Q: What does r²SCAN give for La2 Ni1 Si1(001) [Amm2] (slab: large)?
A: The E_ads(S) from r2SCAN is -3.68 eV.